With r²SCAN+rVV10, we obtain for a C atom (bonded to 3 H and O; C-O 1.44 Å) of intact adsorbed SiPh(OMe)3 on amorphous Al2O3 with 7.2 OH per nm² (coverage 0.45 per nm²) (remark: one small patch, and a learned potential made the glass; the surface is metastable, as it has a lower form) a carbon–hydrogen bond length of 1.09 Å and a vertical distance above the highest heavy atom of the adsorbate-free surface of 2.3 Å. Calculations on a C atom (in C8H25N4Zr; bonded to 3 H and N; one of 8 alike) of reacted Zr(NMe2)4 (turned into C8H25N4Zr (with H from the slab, on O)) on (100) surface of Si$_{0.5}$Ge$_{0.5}$ with each dimer capped by OH at silicon and H at germanium, the groups alternating sides along the row (adsorption density 0.82 nm⁻²) with r²SCAN+rVV10 (remark: one random arrangement of the alloy; other products may be lower) yield a carbon–hydrogen bond length of 1.09 Å, a carbon–nitrogen bond length of 1.47 Å and a vertical distance above the highest heavy atom of the adsorbate-free surface of 2.5 Å.